Calculated properties

Crystal & System & Method & Remark & Result \\
\hline
thermal Ni(tmeda)Cl2/SiH(CH3)3 ALD process for Ni on Ni(111) & doses: 10 Pa for 2 s then 100 Pa for 10 s, with 5 s purges, tmeda: tetramethylethylenediamine & a mean-field microkinetic model on RPBE//rev-vdW-DF2 (worse than guessing on published processes) & this model missed its lab check; the model has no sink for the precursor's carbon, so any that stays limits growth; some by-products' volatility is assumed; the precursor may be bound too weakly, as this method favours another spin; no growth of Ni, with solid C favoured; that may be false, as this functional puts deposition too far uphill & net Ni loading per cycle at T = 100 °C 0.00 atoms/nm²; net Ni loading per cycle at T = 200 °C 0.00 atoms/nm² \\
thermal ALD of NiSi on Ni/Si-terminated NiSi(010) (axes b < a < c) from Ni(Me-amd)2, then Si2Cl6, then H2 & doses: 10 Pa for 2 s then 100 Pa for 10 s then 100 Pa for 10 s, with 5 s purges, Me-amd: N,N'-dimethylacetamidinate & a mean-field microkinetic model on rev-vdW-DF2 (worse than guessing on published processes) & this model missed its lab check; growth from the precursor alone may be false; the precursor already loosens a ligand as it lands; the model has no sink for the precursor's carbon, so any that stays limits growth; saturation is unsure, as dense layers rebuild the surface; no growth of NiSi, with solid Si3N4 favoured; that may be false, as this functional puts deposition too far uphill & net Ni loading per cycle at T = 100 °C 0.0055 atoms/nm²; net Si loading per cycle at T = 100 °C 0.00 atoms/nm² \\